Calculated properties

| compound | system | theory | remark | quadrupole coupling C_Q of ¹⁷O [MHz] |
|---|---|---|---|---|
| a-InGaZnO₄ (cooling rate 3 K/ps) | O atom (bonded to 2 In, 1 Ga and 1 Zn; to 2 In and 2 Zn without the defect; 3.36 Å from the defect) at an O vacancy holding two H (charge +2; as one H on metal and a hydroxyl; the missing O was bonded to 1 In, 1 Ga and 2 Zn; nearest metals Ga at 1.9 Å, Zn at 2.1 Å, Zn at 2.5 Å, In at 2.6 Å and Ga at 3.5 Å) | HSE06 on r²SCAN geometries | such values missed their lab check; a learned potential made the glass; includes a lasting rearrangement of the glass | -2.33 |